{"formula": "amorphous Al2O3 between W(110) electrodes with 6.2 more O per nm²", "case": "Al atom (bonded to 5 O at 1.80 to 1.93 Å; 3.0 Å into the amorphous Al2O3 from the electrode's outer plane) in a stack", "xc": "r2SCAN", "remark": "one small model of the interface; the stack has a lower, rebuilt form", "ground-state Bader charge of Al [e]": 2.58, "screening charge (electrons gained) on the core-hole atom in bands within roughly 1 eV of E_F": 0.03}
{"formula": "rearranged hydroxyl-terminated (OH) hexagonal La2O3(0001) slab after HF adsorption at 0.8 molecules nm⁻²", "case": "1.20 nm² supercell", "xc": "r²SCAN+rVV10", "remark": "a rebuilt layer, which a real surface needn't reach; from a provisional projection", "ICOHP averaged over the bonds from added F to its La neighbours (4 bonded, one or more over 0.6 Å higher than the F) [eV]": -2.08, "mean ICOBI bond order of F–La bonds for an added F atom bound to 4 La with at least one of them over 0.6 Å higher than itself": 0.23}